[r2SCAN+SOC] ordered Ba0.8Sr0.2Zn (space group P4/mmm, #123), (110)-oriented surface, 11.2 Å film: density of states within about 0.2 eV of the Fermi energy = 0.933 states/eV per atom
[PBEsol+DMFT] tau-manganese aluminum (space group P4/mmm, #123), substitutional As on the Al site, 1 in 16: largest paramagnetic-state d-shell local moment at long times = 2.548 μ_B, largest instantaneous d-shell magnetic moment = 2.959 μ_B
[SCAN+rVV10] zirconium disilicide (space group C2/c, #15), substitutional Na on the Zr site, 1 in 10 (remark: doubtful: it includes the strain energy of another functional's geometry): ΔE_sub = 3.53 eV
[r2SCAN+D4+SOC] BaLaAgS3 (barium lanthanum silver sulfide) (space group P21/m, #11): hole conductivity effective mass (directional harmonic mean) = 0.797 mₑ
[PET-OMat-S (machine-learned potential)] CsYbS2 (cesium ytterbium sulfide) (space group R-3m, #166): volume per atom = 28.4 Å³ per atom
[PBEsol] intermetallic HfNb2Sn (space group P21/m, #11), (010)-oriented surface, 3.6 Å film: density of states within about 0.2 eV of the Fermi energy = 1.061 states/eV per atom
[MACE-MPA-0 (machine-learned potential)] intermetallic Zn3Al3Ga2 (space group R-3m, #166): heat of formation = 0.03 eV per atom
[HSE06] intermetallic Mg2ScPd3 (space group P4/mmm, #123), neutral Pd-site vacancy (next to 4 Mg, 6 Pd and 4 Sc), 24-atom cell: density of states within about 0.4 eV of the Fermi energy = 0.396 states/eV per atom
[r2SCAN] 24R-silicon carbide (space group R3m, #160): length of lattice vector a = 3.079 Å, c-axis lattice parameter = 60.41 Å; vs measured: a = 3.073, c = 52.78 Å (21R (ccchcch stacking), hexagonal axes)
[PBEsol] intermetallic Cu3AuAg6 (space group C2, #5): heat of formation = 0.06 eV per atom
[LDA] In2GaSe3 (space group C2/m), neutral In vacancy (next to 1 In and 3 Se), 36-atom cell: net spin magnetization integrated over the cell = 1 μ_B, maximum spin magnetic moment on a single atom = 0.488 μ_B
[r2SCAN] intermetallic NiAgIn2 (space group Imm2, #44): volume per atom = 18.8 Å³ per atom
[HSE06] intermetallic MgSc2Sn2 (space group P4/mbm, #127), (100)-oriented surface, 7.4 Å film: theoretical energy gap = 0.00 eV
[PBEsol+SOC] ordered Ag3Ta0.5Nb0.5Te4 (space group P-4m2, #115), substitutional Mn on the Ag site (site 1 of 3), 1 in 12 (remark: doubtful): theoretical largest spacing between adjacent energy levels near the Fermi level = 0.251 eV
[HSE06] Ge7S2Se2Te3 (space group Cm, #8), neutral Se-site vacancy (site 1 of 2), 56-atom cell: theoretical largest spacing between adjacent energy levels near the Fermi level = 0.725 eV, theoretical energy separation between the highest filled and lowest empty states = 0.725 eV
[PBEsol] ordered Ga1.25Al0.75NP (space group R3m, #160), neutral O in an interstitial position, 48-atom cell, from the pure elements: E_f = -2.27 eV
[r2SCAN] intermetallic YNi3Zn2 (space group Cmmm, #65), neutral O in an interstitial position, 36-atom cell: maximum host-atom displacement = 0.342 Å
[r2SCAN+D3(BJ)-ATM+SOC] iridium (space group I4/mmm, #139), substitutional Sc impurity, 1 in 36: ΔE_sub = -2.45 eV
[r2SCAN] intermetallic TaRhNiZn (space group I-4m2, #119), (100)-oriented surface, 7.7 Å film: average nearest-neighbor distance = 2.560 Å, slab thickness between the outermost nuclei = 6.251 Å, min. internuclear distance = 2.490 Å
[MACE-MPA-0 (machine-learned potential)] Sr2HgPBi (space group P21/m, #11), neutral Sr-site vacancy (3-fold site), 30-atom cell, from the pure elements: E_f = 3.35 eV
[PET-OMat-S (machine-learned potential)] InGa4Te7 (indium gallium telluride) (space group Pmn21, #31): isotropic shear modulus μ (Hill approximation) = 9.04 GPa, VRH-averaged elastic modulus E = 21.61 GPa, Poisson's ratio from the Hill-averaged bulk and shear moduli = 0.195
[PBEsol] Ba2Pt4Ga3Sb (barium platinum gallium antimonide) (space group C222, #21), neutral antisite Sb on the Pt sublattice (site 1 of 3), 30-atom cell: density of states within about 0.4 eV of the Fermi energy = 0.413 states/eV per atom
[r2SCAN] Ni4ZnO5 (nickel zinc oxide), (001)-cut slab, about 7 Å thick ({110} on the underlying cubic axes) (remark: not the ground state; doubtful): work function Φ = 4.13 eV
[rSCAN] Zr2Nb2WC5 (zirconium niobium tungsten carbide) (space group Cm, #8), neutral antisite W on the Nb sublattice (site 2 of 2), 30-atom cell, from the pure elements (remark: doubtful: it includes the strain energy of another functional's geometry): E_f = 1.32 eV
[optB88-vdW] LuScS2Br2 (space group Pmm2), sheet, 2 layers (remark: doubtful): IP = 6.67 eV
[r2SCAN] In3AsS2 (space group Immm, #71), neutral As-site vacancy, 30-atom cell: mean outward relaxation of the nearest neighbours around the defect = -0.238 Å, maximum host-atom displacement = 0.604 Å
[SCAN+rVV10] BaSr2S3 (barium strontium sulfide) (space group P-3m1, #164), neutral Sr-site vacancy, 24-atom cell, from the pure elements (remark: doubtful: it includes the strain energy of another functional's geometry): E_f = 8.36 eV
[BLYP] BaCaLaNbO6 (space group Cm, #8) (remark: doubtful: it includes the strain energy of another functional's geometry): mixing energy relative to Ba2LaNbO6 and Ca2LaNbO6 in the C2/m structure = 17.93 meV atom⁻¹
[PET-OMat-S (machine-learned potential)] Zr2TiVC4 (zirconium titanium vanadium carbide) (space group R3m, #160), substitutional Cr on the vanadium site, 1 in 4: ΔE_sub = 1.30 eV
[PBEsol] PdNiGe (palladium nickel germanide) (space group P4/nmm, #129): density of states within about 0.4 eV of the Fermi energy = 0.231 states/eV per atom
[HSE06] Zr2AgSe4 (zirconium silver selenide) (space group I41/amd, #141), substitutional Li on the Ag site, 1 in 4: density of states within about 0.4 eV of the Fermi energy = 0.375 states/eV per atom
[HSE03] intermetallic Mg3La3AuIn2 (space group P-62m, #189), (10-10)-oriented surface, 13.3 Å film (remark: doubtful: it includes the strain energy of another functional's geometry): surface energy per unit area = 1.05 J/m²